H interstitial in 5:1:3 (In:Ga:Zn) amorphous In-Ga-Zn oxide by HISS + transition-state theory with r²SCAN prefactors (remark: a learned potential made the glass; the activation energy is too high, to judge by measurements) => standard deviation over samples of the activation energy of the defect's diffusivity at charge +1, 100 to 400 °C 0.17 eV
Mo_6 on clean β-Si3N4(0001), unreacted with the surface by r²SCAN+rVV10 (remark: this method missed its lab check; an atom lies within the surface; the program warned about an electronic state; the surface is metastable, as it has a lower form; the flat form isn't level) => energy of the heaped or upright form less the flat-lying form 0.64 eV
bare Si0.5Ge0.5(100)-p(2×2) with asymmetric dimers, recoil ejection of Si from the surface, kick along the outward normal to the Si atom, which has 2 Si-Ge and 1 Si-Si bonds to the surface and lies 0.90 Å below the highest atom, 1.22 nm² cell at 0 K by RPBE on r²SCAN geometries (remark: not checked against measurements) => energy to remove a neutral Si atom to infinity without relaxation 5.38 eV
near-interface O vacancy with 2 N substituted for 2 O beside it, for amorphous HfO2 on amorphous In2O3, 2.4 Å into the amorphous In2O3 from interface 1 by DFT (r2SCAN) (remark: one site in one model; a metastable level in HSE06; the glass itself may hold the carrier; includes a wider rearrangement of the stack; the same calculation in HSE06 missed its lab check) => thermodynamic transition level ε(+1/0) relative to the valence band maximum of amorphous In2O3 0.80 eV
pair of neutral He and V atoms in vacuum, lowest electronic state found, spin-unrestricted by scalar-relativistic r²SCAN (remark: spin-contaminated, so the true ground state's may differ) => number of unpaired electrons (n_α − n_β) at r = 0.5 Å 1
amorphous Si2N2O with 1.7 NH2, 3.4 OH and 3.4 NH per nm², reaction O-H* + SiCl4 → O-SiCl3* + HCl, 1.18 nm² cell by ωB97M-V//r²SCAN+rVV10 (remark: not checked against measurements; its edge-sharing tetrahedra may be unusually reactive; one patch of a glass that a learned potential made; the slab has a lower form) => reaction energy to the adsorbed products, relative to the separated reactants -0.69 eV, E(separated products) − E(separated reactants) -0.68 eV, by-product desorption energy 0.00 eV
gas-phase ion-pair dissociation e⁻ + PtOCl → PtO⁺ + Cl⁻ + e⁻ by ωB97M-V//ωB97X-D3(BJ) (remark: not checked against measurements; a ground state's spin is unsure; spin-contaminated) => 0 K thermochemical threshold energy 9.38 eV
amorphous InGaZnO4 cooled from the melt at 3 K/ps, O atom (bonded to 3 In and 1 Ga; 3.88 Å from the defect) at interstitial H (charge +1; as a hydroxyl; nearest metals Ga at 2.5 Å, Ga at 2.6 Å, In at 2.6 Å, In at 2.7 Å and In at 2.7 Å) by HSE06 on r²SCAN geometries (remark: such values missed their lab check; a learned potential made the glass) => C_Q(¹⁷O) 4.55 MHz